DFT results

1. RhSm2Ca5 (C2/m, monoclinic), wavelength: 633, thickness: 10: GGA-PBEsol color coordinate b* 7, chroma in the L*a*b* color space 7, flat-surface absorptance averaged over the solar spectrum 40 %, T_vis (daylight, 10 nm thick film) 45 %, hyperbolic window width ΔE 0.00 eV, reflectance difference between polarizations at 633 nm 7 points
2. Sc2Ga5O10 (R-3m): GGA-PBEsol net magnetization 0.00 μB per atom
3. InScSe2 (R-3m, rhombohedral), temperature: 600, bands: hse06: Boltzmann transport at a constant relaxation time (r2SCAN's bands fitted to HSE06's, with spin-orbit coupling) thermopower of the undoped material at 600 K 195 μV/K
4. SnBa3S (Pnma, orthorhombic): r2SCAN+rVV10 net magnetization 0.00 μB per atom